transition-state theory on optB88-vdW//r2SCAN+rVV10 gives MoO2Cl2 adsorbed on a full inhibitor layer of benzoic acid (bound by PhCOOH + OH* → C7H5O2* + H2O; 3.4 per nm²), less one molecule per cell, on amorphous SiO2 with 4.1 OH per nm² (1.45 nm² cell, gas at 10 Pa) (remark: not checked against measurements; one patch of a glass that a learned potential made; the slab has a lower form; with estimated vibrations) a log10 of the equilibrium fractional coverage by the intact molecule, ignoring reactions (400 °C) of -6.4.
transition-state theory on rev-vdW-DF2//r2SCAN+rVV10 predicts that the reaction HfCp(NMe2)3 → C11H22HfN3* + H* (by C-H scission; HfCp(NMe2)3 = (cyclopentadienyl)tris(dimethylamido)hafnium) at a full inhibitor layer of isopropanol (bound by iPrOH → C3H7O* + ½ H2; 3.4 per nm²) on Cu (111), bare (lateral cell area 1.48 nm², under 10 Pa of gas) (remark: not checked against measurements; a product has no bond to the surface, and might desorb; assumes that the H is carried off; the inhibitors move aside, over an unknown barrier; with estimated vibrations) has a log10 of the net rate per site in s⁻¹, ignoring competing reactions (150 °C) of -9.8, a log10 of the net rate per site in s⁻¹, ignoring competing reactions (250 °C) of -8.5 and a log10 of the net rate per site in s⁻¹, ignoring competing reactions (350 °C) of -7.5.
r2SCAN+rVV10 gives the reaction MoCl5 → MoCl4* + Cl* at a full inhibitor layer of butanethiol (bound by BuSH → C4H9S* + ½ H2; 5.3 per nm²), less one molecule per cell, on W(110), with half a layer of O in threefold hollows (2×1) (1.70 nm² cell) (remark: an unconfirmed saddle; the reference layer relaxed to a lower form) a reacting Mo-Cl distance at the transition state of 2.51 Å and a reacting Cl-W distance at the transition state of 3.23 Å.
ωB97M-V//r2SCAN+rVV10 gives H2O adsorbed on a full inhibitor layer of HCOOH (bound by HCOOH + OH* → CHO2* + H2O; 6.7 per nm²) on amorphous HfO2 with 6.7×10¹⁴ OH/cm² (1.19 nm² surface unit cell) (remark: r2SCAN+rVV10 missed its lab check on layers' densities and losses; one patch of a glass that a learned potential made) a molecular adsorption energy (negative if bound) of -0.73 eV.